DFT results

[r2SCAN ΔSCF] cubic yttrium sesquioxide (Ia-3, no. 206), pair made of germanium incorporated on the yttrium sublattice and germanium incorporated on the yttrium sublattice (Ge_{Y}–Ge_{Y}), charge -2, on the Y site with 6 O at 2.25 to 2.33 Å and the Y site with 6 O at 2.28 Å, atom: Ge with 3 O at 1.91 to 2.03 Å, part of the defect (remark: such values missed their lab check): core-level Ge 2p binding-energy shift (relative to Ge on Y's site at charge +1) = -2.17 eV, initial-state part of the Ge 2p shift (relative to Ge on Y's site at charge +1) = -2.05 eV, final-state (screening) part of the Ge 2p shift (relative to Ge on Y's site at charge +1) = -0.12 eV
[PBEsol ΔSCF on r2SCAN geometries] diamond-cubic Ge (Fd-3m), In on Ge's site next to a vacancy of Ge, at the measured lattice, charge -1, atom: Ge with 3 Ge at 2.46 to 2.49 Å and 1 In at 2.83 Å, 2.2 Å from the defect (remark: such values missed their lab check; the ground state's spin is unsure; one k-point can split like atoms by about 0.3 eV; less sure, as charge may have moved towards the hole): core-level Ge 2p binding-energy shift (relative to the perfect crystal) = -0.72 eV
[HSE06 ΔSCF] Al2O3 layer on the (001) surface of germanium, Ge atom (bonded to 1 N at 1.92 Å and 3 Ge at 2.47 to 2.58 Å; bonded to the added N; 1.8 Å into the Ge from the interface) at a Ge dangling bond (backed by three Ge) with N in place of the Ge (charge -1; spin moment 1 μB; 1.2 Å into the Ge from the interface) in a stack (remark: atoms' shifts narrowly missed their lab check; one small model of the interface; the mean of any spin-split line): core-level Ge 2p binding-energy shift (relative to the same atom without the defect) = -0.05 eV
[r2SCAN ΔSCF] wurtzite AlN (P63mc), Ge on Al's site next to Zn on Al's site, charge 0, atom: Ge with 4 N at 1.83 to 1.89 Å, part of the defect (remark: such values missed their lab check): core-level Ge 2p binding-energy shift (relative to Ge on Al's site at charge +1) = -0.62 eV, initial-state part of the Ge 2p shift (relative to Ge on Al's site at charge +1) = -0.62 eV, final-state (screening) part of the Ge 2p shift (relative to Ge on Al's site at charge +1) = 0.00 eV